With LDA + Kubo-Greenwood on PBEsol geometries, we obtain for Ir$_{80}$N$_{20}$ (amorphous) (melt-and-quench structure, atoms held fixed) (remark: the same calculation in r2SCAN missed its lab check on glasses; some light atoms bonded to each other; a learned potential made the glass) a ρ(T → 0) of 116 μΩ cm.
Calculations on randomly placed P atoms on Al sites in Al (space group Fm-3m) (12.0 per 100 lattice sites, atoms at rest, averaged over directions) with r²SCAN + Kubo-Greenwood on PBEsol geometries (remark: not checked against measurements) yield a residual (zero-temperature) resistivity of 29.3 μΩ cm and a residual electrical resistivity normalized by defect concentration of 2.4 μΩ cm per % of sites.
Calculations on randomly placed interstitial C atoms in Cu (space group Fm-3m) (5.8 per 100 lattice sites, atoms at rest, averaged over directions) with PBEsol + Kubo-Greenwood (remark: not checked against measurements) yield a residual (zero-temperature) resistivity of 44.3 μΩ cm and a residual electrical resistivity normalized by defect concentration of 7.7 μΩ cm per % of sites.
Calculations on Nb randomly substituted for Al in niobium trialuminide (space group I4/mmm, tetragonal) (D0₂₂ structure, 6.2 defects per 100 lattice sites, i.e. 8% of the Al sublattice, static lattice, directionally averaged) with r²SCAN + Kubo-Greenwood on PBEsol geometries (remark: not checked against measurements; the true value may be far higher, owing to localization; the host has few or slow carriers, so it may be off severalfold) yield a residual (zero-temperature) resistivity of 352 μΩ cm and a residual electrical resistivity normalized by defect concentration of 56 μΩ cm per % of sites.
Calculations on Cu randomly substituted for Al in AlCu (space group C2/m, monoclinic) (3.0 defects per 100 lattice sites, i.e. 6% of the Al sublattice, static lattice, directionally averaged) with PBEsol + Kubo-Greenwood (remark: not checked against measurements; the extrapolation to zero broadening is over 20% unsure; may be somewhat high, as the method gives the perfect crystal a resistivity too) yield a residual (zero-temperature) resistivity of 6.3 μΩ cm and a residual electrical resistivity normalized by defect concentration of 2.1 μΩ cm per % of sites.
Calculations on randomly placed interstitial O atoms in Ni2Al3 (space group P-3m1) (3.0 per 100 lattice sites, begun on the site that a DFT search chose, atoms at rest, averaged over directions) with LDA + Kubo-Greenwood on PBEsol geometries (remark: not checked against measurements; the interstitials may not be on their most stable site; another site could change it twofold or more; many interstitials left their starting site) yield a residual (zero-temperature) resistivity of 48.7 μΩ cm and a residual electrical resistivity normalized by defect concentration of 16 μΩ cm per % of sites.
With PBEsol + Kubo-Greenwood, we obtain for randomly placed interstitial H atoms in Ti (space group P63/mmc) (12.0 per 100 lattice sites, atoms at rest, averaged over directions) (remark: not checked against measurements; the extrapolation to zero broadening is over 20% unsure) a residual (zero-temperature) resistivity of 46.7 μΩ cm and a residual electrical resistivity normalized by defect concentration of 3.9 μΩ cm per % of sites.
With r²SCAN + Kubo-Greenwood on PBEsol geometries, we obtain for Ti$_{54}$Si$_{36}$N$_{10}$ (amorphous) (melt-and-quench structure, atoms held fixed) (remark: this method missed its lab check on glasses; a learned potential made the glass) a ρ(T → 0) of 213 μΩ cm.
With LDA + Kubo-Greenwood on PBEsol geometries, we obtain for Si lattice sites left vacant at random in ditantalum silicide (space group I4/mcm, tetragonal) (6.2 defects per 100 lattice sites, i.e. 19% of the Si sublattice, static lattice, directionally averaged) (remark: not checked against measurements; may be somewhat high, as the method gives the perfect crystal a resistivity too; spin-orbit coupling, which is left out, would probably raise it) a residual (zero-temperature) resistivity of 99.1 μΩ cm and a residual electrical resistivity normalized by defect concentration of 16 μΩ cm per % of sites.
With LDA + Kubo-Greenwood on PBEsol geometries, we obtain for Si randomly substituted for Mo in molybdenum (space group Im-3m, cubic) (3.0 defects per 100 lattice sites, static lattice, directionally averaged) (remark: not checked against measurements) a residual (zero-temperature) resistivity of 19.2 μΩ cm and a residual electrical resistivity normalized by defect concentration of 6.4 μΩ cm per % of sites.
Calculations on Sc lattice sites left vacant at random in scandium trialuminide (space group Pm-3m, cubic) (12.0 defects per 100 lattice sites, i.e. 48% of the Sc sublattice, static lattice, directionally averaged) with PBEsol + Kubo-Greenwood (remark: not checked against measurements) yield a residual (zero-temperature) resistivity of 70.9 μΩ cm and a residual electrical resistivity normalized by defect concentration of 5.9 μΩ cm per % of sites.
Calculations on Si randomly substituted for Ta in tantalum carbide (space group Fm-3m, cubic) (5.8 defects per 100 lattice sites, i.e. 12% of the Ta sublattice, static lattice, directionally averaged) with LDA + Kubo-Greenwood on PBEsol geometries (remark: not checked against measurements) yield a residual (zero-temperature) resistivity of 54.0 μΩ cm and a residual electrical resistivity normalized by defect concentration of 9.4 μΩ cm per % of sites.
Calculations on randomly placed Si vacancies in W5Si3 (space group I4/mcm) (6.2 per 100 lattice sites, or 17% of the Si sites, atoms at rest, averaged over directions) with r²SCAN + Kubo-Greenwood on PBEsol geometries (remark: not checked against measurements; spin-orbit coupling, which is left out, would probably raise it) yield a residual (zero-temperature) resistivity of 105 μΩ cm and a residual electrical resistivity normalized by defect concentration of 17 μΩ cm per % of sites.
Calculations on Si lattice sites left vacant at random in cobalt disilicide (space group Fm-3m, cubic) (12.1 defects per 100 lattice sites, i.e. 18% of the Si sublattice, static lattice, directionally averaged) with PBEsol + Kubo-Greenwood (remark: not checked against measurements; the lattice partly rebuilt itself on relaxing; a cell changed shape, which a film might not allow; not fully relaxed) yield a residual (zero-temperature) resistivity of 267 μΩ cm and a residual electrical resistivity normalized by defect concentration of 22 μΩ cm per % of sites.
Calculations on Cl randomly substituted for Ir in AlIr (space group Pm-3m, cubic) (2.8 defects per 100 lattice sites, i.e. 6% of the Ir sublattice, static lattice, directionally averaged) with PBEsol + Kubo-Greenwood (remark: not checked against measurements; spin-orbit coupling, which is left out, would probably raise it; many defects may have changed form on relaxing) yield a residual (zero-temperature) resistivity of 83.5 μΩ cm and a residual electrical resistivity normalized by defect concentration of 30 μΩ cm per % of sites.
With r²SCAN + Kubo-Greenwood on PBEsol geometries, we obtain for randomly placed C atoms on N sites in Ta2N (space group P-3m1) (12.1 per 100 lattice sites, or 36% of the N sites, atoms at rest, averaged over directions) (remark: not checked against measurements; the extrapolation to zero broadening is over 20% unsure; may be somewhat high, as the method gives the perfect crystal a resistivity too) a residual (zero-temperature) resistivity of 5.2 μΩ cm and a residual electrical resistivity normalized by defect concentration of 0.43 μΩ cm per % of sites.
With r²SCAN + Kubo-Greenwood on PBEsol geometries, we obtain for V randomly substituted for Si in vanadium disilicide (space group P6$_2$22, hexagonal) (12.2 defects per 100 lattice sites, i.e. 18% of the Si sublattice, static lattice, directionally averaged) (remark: not checked against measurements; the host has few or slow carriers, so it may be off severalfold) a residual (zero-temperature) resistivity of 209 μΩ cm and a residual electrical resistivity normalized by defect concentration of 17 μΩ cm per % of sites.
With r²SCAN + Kubo-Greenwood on PBEsol geometries, we obtain for randomly placed Si atoms on Zr sites in ZrN (space group Fm-3m) (2.9 per 100 lattice sites, or 6% of the Zr sites, atoms at rest, averaged over directions) (remark: not checked against measurements) a residual (zero-temperature) resistivity of 31.7 μΩ cm and a residual electrical resistivity normalized by defect concentration of 11 μΩ cm per % of sites.
With LDA + Kubo-Greenwood on PBEsol geometries, we obtain for site-exchange disorder in molybdenum disilicide (space group I4/mmm, tetragonal) (direction-averaged, atomic motion neglected, long-range order 0.90, ordered limit 1, random limit 0) (remark: not checked against measurements; the true value may be far higher, owing to localization; the host has few or slow carriers, so it may be off severalfold; run without spin, though such a defect may be magnetic) a residual (zero-temperature) resistivity of 419 μΩ cm.
Calculations on site-exchange disorder in rhodium aluminide (space group Pm-3m, cubic) (direction-averaged, atomic motion neglected, long-range order 0.51, ordered limit 1, random limit 0) with LDA + Kubo-Greenwood on PBEsol geometries (remark: not checked against measurements; the lattice partly rebuilt itself on relaxing; a cell changed shape, which a film might not allow; not fully relaxed) yield a residual (zero-temperature) resistivity of 164 μΩ cm.
With r²SCAN + Kubo-Greenwood on PBEsol geometries, we obtain for C randomly substituted for Si in titanium disilicide (space group Fddd, orthorhombic) (11.9 defects per 100 lattice sites, i.e. 18% of the Si sublattice, static lattice, directionally averaged) (remark: not checked against measurements; the lattice partly rebuilt itself on relaxing) a residual (zero-temperature) resistivity of 167 μΩ cm and a residual electrical resistivity normalized by defect concentration of 14 μΩ cm per % of sites.
Calculations on randomly placed Si vacancies in NiSi2 (space group Fm-3m) (2.9 per 100 lattice sites, or 4% of the Si sites, atoms at rest, averaged over directions) with PBEsol + Kubo-Greenwood (remark: not checked against measurements) yield a residual (zero-temperature) resistivity of 34.7 μΩ cm and a residual electrical resistivity normalized by defect concentration of 12 μΩ cm per % of sites.
Calculations on Ru$_{80}$C$_{20}$ (amorphous) (melt-and-quench structure, atoms held fixed) with PBEsol + Kubo-Greenwood (remark: the same calculation in r2SCAN missed its lab check on glasses; not fully relaxed; a learned potential made the glass) yield a ρ(T → 0) of 96.8 μΩ cm.
With PBEsol + Kubo-Greenwood, we obtain for randomly placed interstitial C atoms in W (space group Im-3m) (3.0 per 100 lattice sites, atoms at rest, averaged over directions) (remark: not checked against measurements; spin-orbit coupling, which is left out, would probably raise it) a residual (zero-temperature) resistivity of 19.7 μΩ cm and a residual electrical resistivity normalized by defect concentration of 6.6 μΩ cm per % of sites.
With r²SCAN + Kubo-Greenwood on PBEsol geometries, we obtain for oxygen atoms inserted at random interstitial positions in AlMo$_3$ (space group Pm-3n, cubic) (6.2 defects per 100 lattice sites, static lattice, directionally averaged) (remark: not checked against measurements) a residual (zero-temperature) resistivity of 103 μΩ cm and a residual electrical resistivity normalized by defect concentration of 16 μΩ cm per % of sites.
Calculations on site-exchange disorder in Al$_6$Re (space group Cmcm, orthorhombic) (direction-averaged, atomic motion neglected, long-range order 0.75, ordered limit 1, random limit 0) with PBEsol + Kubo-Greenwood (remark: not checked against measurements; the perfect host distorts too) yield a residual (zero-temperature) resistivity of 162 μΩ cm.
Calculations on Ru$_2$Al$_3$ (amorphous) (melt-and-quench structure, atoms held fixed) with r²SCAN + Kubo-Greenwood on PBEsol geometries (remark: this method missed its lab check on glasses; the true value may be far higher, owing to localization; a learned potential made the glass) yield a ρ(T → 0) of 354 μΩ cm.
With PBEsol + Kubo-Greenwood, we obtain for Rh randomly substituted for Si in rhodium silicide (space group P2$_1$3, cubic) (6.2 defects per 100 lattice sites, i.e. 12% of the Si sublattice, static lattice, directionally averaged) (remark: not checked against measurements; may be somewhat high, as the method gives the perfect crystal a resistivity too; the host has few or slow carriers, so it may be off severalfold) a residual (zero-temperature) resistivity of 184 μΩ cm and a residual electrical resistivity normalized by defect concentration of 29 μΩ cm per % of sites.
Calculations on antisite disorder in TiSi (space group Pnma) (long-range order parameter 0.50, where 1 is ordered and 0 random, atoms at rest, averaged over directions) with r²SCAN + Kubo-Greenwood on PBEsol geometries (remark: not checked against measurements; run without spin, though such a defect may be magnetic; the lattice partly rebuilt itself on relaxing; a cell changed shape, which a film might not allow) yield a residual (zero-temperature) resistivity of 193 μΩ cm.
With PBEsol + Kubo-Greenwood, we obtain for Ti$_{54}$C$_{36}$N$_{10}$ (amorphous) (melt-and-quench structure, atoms held fixed) (remark: the same calculation in r2SCAN missed its lab check on glasses; some light atoms bonded to each other; a learned potential made the glass) a ρ(T → 0) of 234 μΩ cm.
Calculations on antisite disorder in Al3Ti (space group I4/mmm) (D022 structure, long-range order parameter 0.89, where 1 is ordered and 0 random, atoms at rest, averaged over directions) with LDA + Kubo-Greenwood on PBEsol geometries (remark: not checked against measurements) yield a residual (zero-temperature) resistivity of 106 μΩ cm.
With r²SCAN + Kubo-Greenwood on PBEsol geometries, we obtain for Zr$_2$Si (amorphous) (melt-and-quench structure, atoms held fixed) (remark: this method missed its lab check on glasses; a learned potential made the glass) a ρ(T → 0) of 192 μΩ cm.